DFT-r2SCAN gives Sc4O5 [I4/m, no. 87] a V/N of 11.6 A^3/atom.
DFT-r2SCAN gives the RuYB2(201) surface [Pnma, no. 62] a γ_surf of 2.13 J m⁻².